## perovskite polymorph of NaTaO3, (111) film at 0% biaxial strain, space group Pnma, pseudocubic axes a ≤ b ≤ c, single domain at 0 K and fixed strain
PBEsol results
remark: the same calculation in r2SCAN+rVV10 missed its lab check; functionals give different space groups; the soft mode is very sensitive to the pseudopotentials
secant permittivity along the film normal between ±1 MV/cm: 133
field-induced polarization perpendicular to the film at 1 MV/cm: 11.71 μC/cm²
dielectric energy storage density under a field of 1 MV/cm perpendicular to the film: 5.53 J/cm³

## Sr4Ti3O10:Sn (Ruddlesden-Popper structure, 2 Sn in place of Ti per 2 f.u.), lowest-energy arrangement found, stress-free, space group P21/c, axes of the ideal Ruddlesden-Popper cell with a ≤ b, single domain at 0 K, clamped strain
PBEsol results
remark: the same calculation in r2SCAN+rVV10 missed its lab check; the Ruddlesden-Popper cell can't hold tilts that may lower it; functionals give different space groups
b-axis relative permittivity between −1 and +1 MV/cm: 117
induced polarisation along the b axis at 1 MV/cm: 10.28 μC/cm²
b-axis energy storage density (ESD) at 1 MV/cm: 4.47 J/cm³

## a (001) superlattice of anatase TiO2 and GeO2, 2 and 1 cation planes in turn, stress-free, space group C2/c, the ideal anatase cell's axes a ≤ b, single domain at 0 K and fixed strain
LDA results
remark: the same calculation in r2SCAN+rVV10 missed its lab check
dielectric constant perpendicular to the layers from a finite difference between ±1 MV/cm: 15.1
P(1 MV/cm) − P(0) normal to the layers: 1.25 μC/cm²
energy storage density (ESD) for a cross-plane field of 1 MV/cm: 0.63 J/cm³

## rutile (101) TiO2/ZrO2 SL, P21/c, 2:2 cation planes per period, zero-stress geometry, ideal rutile frame, monodomain, fixed strain, 0 K
PBEsol results
remark: the same calculation in r2SCAN+rVV10 missed its lab check; undoped rutile TiO2 comes out much too soft
dielectric constant perpendicular to the layers from a finite difference between ±1 MV/cm: 65.5
P(1 MV/cm) − P(0) normal to the layers: 5.71 μC/cm²
energy storage density (ESD) for a cross-plane field of 1 MV/cm: 2.82 J/cm³

## (La, Li) co-doped SrHfO3 perovskite (1 La and 1 Li on Sr sites per 8 f.u.), most stable configuration found, fully relaxed, Pm symmetry, pseudocubic a ≤ b ≤ c, clamped single-domain values at 0 K
LDA results
remark: not checked against measurements
a-axis large-signal dielectric constant κ for a ±1 MV/cm field swing: 31.4
P(1 MV/cm) − P(0) along a in the stiffer sense: 2.64 μC/cm²
energy storage density at 1 MV/cm along the a axis, in the stiffer sense: 1.31 J/cm³
field-induced polarization along a at 1 MV/cm (softer sense): 2.74 μC/cm²
dielectric energy density under 1 MV/cm applied in the more polarizable sense along a: 1.38 J/cm³

## perovskite BaTiO3/BaZrO3 (001) superlattice, 3 and 1 cation planes in turn, stress-free, space group Pmc21, pseudocubic axes a ≤ b, single domain at 0 K and fixed strain
LDA results
remark: the same calculation in r2SCAN+rVV10 missed its lab check; the cell is polar, so this may be a frozen ferroelectric's response
dielectric constant perpendicular to the layers from a finite difference between ±1 MV/cm: 90.3
P(1 MV/cm) − P(0) normal to the layers: 7.90 μC/cm²
energy storage density (ESD) for a cross-plane field of 1 MV/cm: 3.82 J/cm³

## Ruddlesden-Popper Sr4Ti3O10 with 1 Ba for Sr in 2 formula units, stress-free, space group Amm2, the ideal Ruddlesden-Popper cell's axes a ≤ b, single domain at 0 K and fixed strain
r²SCAN+rVV10 with PBEsol's Born charges and ε∞ results
remark: this method missed its lab check
b-axis relative permittivity between −1 and +1 MV/cm: 161
induced polarisation along the b axis at 1 MV/cm: 14.12 μC/cm²
b-axis energy storage density (ESD) at 1 MV/cm: 5.06 J/cm³

## perovskite BaZrO3 with 1 Mg for Zr and 1 W for Zr in 8 formula units, lowest arrangement found, stress-free, space group C2/m, pseudocubic axes a ≤ b ≤ c, single domain at 0 K and fixed strain
PBEsol results
remark: not checked against measurements
b-axis relative permittivity between −1 and +1 MV/cm: 86.4
induced polarisation along the b axis at 1 MV/cm: 7.56 μC/cm²
b-axis energy storage density (ESD) at 1 MV/cm: 3.26 J/cm³

## (Al, N)-codoped rock-salt MgO (2 Al replacing Mg, 2 N replacing O, 16 formula units), lowest arrangement found, stress-free, space group Fmmm, pseudocubic axes a ≤ b ≤ c, single domain at 0 K and fixed strain
r²SCAN+rVV10 with PBEsol's Born charges and ε∞ results
remark: not checked against measurements; r2SCAN+rVV10 misses the rise in permittivity seen in real (Be,Mg)O films
effective k value along c over ±1 MV/cm: 12.2
induced polarisation along the c axis at 1 MV/cm: 0.99 μC/cm²
stored energy density ∫E dP from 0 to 1 MV/cm along c: 0.49 J/cm³

## (Sr, Zr) co-substituted perovskite BaTiO3 (2 Sr on Ba sites and 2 Zr on Ti sites per 8 formula units), single SQS supercell, relaxed to zero stress, Cm symmetry, pseudocubic lattice with a ≤ b ≤ c, monodomain at 0 K, strain clamped
r²SCAN+rVV10 with PBEsol's Born charges and ε∞ results
remark: this method missed its lab check; the cell is polar, so this may be a frozen ferroelectric's response
b-axis relative permittivity between −1 and +1 MV/cm: 54.6
induced polarization ΔPb at 1 MV/cm (E ∥ b, polarity with the weaker response): 4.19 μC/cm²
b-axis energy storage density (ESD) at 1 MV/cm in the stiffer sense: 2.04 J/cm³
ΔPb from 0 to 1 MV/cm (E ∥ b, softer sense): 5.30 μC/cm²
energy storage density at 1 MV/cm along b, in the softer direction: 2.82 J/cm³

## perovskite CaTiO3 with 1 W for Ti and 1 Ca vacancy in 8 formula units, lowest arrangement found, stress-free, space group P1, pseudocubic axes a ≤ b ≤ c, single domain at 0 K and fixed strain
LDA results
remark: the same calculation in r2SCAN+rVV10 missed its lab check; the perovskite cell's tilts and polarity may come from its cation order; the cell is polar, so this may be a frozen ferroelectric's response; r2SCAN+rVV10 overestimates undoped CaTiO3's permittivity
b-axis relative permittivity between −1 and +1 MV/cm: 127
induced polarization ΔPb at 1 MV/cm (E ∥ b, polarity with the weaker response): 8.65 μC/cm²
b-axis energy storage density (ESD) at 1 MV/cm in the stiffer sense: 3.94 J/cm³
ΔPb from 0 to 1 MV/cm (E ∥ b, softer sense): 13.68 μC/cm²
energy storage density at 1 MV/cm along b, in the softer direction: 7.02 J/cm³

## superlattice of alternating (111) layers of rock-salt MgO and CaO, 3/1 cation-layer stacking, stress-free R-3m structure, apc ≤ bpc ≤ cpc, monodomain, fixed strain, T = 0 K
LDA results
remark: not checked against measurements; r2SCAN+rVV10 misses the rise in permittivity seen in real (Be,Mg)O films
dielectric constant perpendicular to the layers from a finite difference between ±1 MV/cm: 11.4
P(1 MV/cm) − P(0) normal to the layers: 0.92 μC/cm²
energy storage density (ESD) for a cross-plane field of 1 MV/cm: 0.46 J/cm³